First-principles data

According to r²SCAN, the (101) surface plane of scandium titanium nitride ScTi₂N₂ in C2/m has a surface energy of 1.84 J/m2.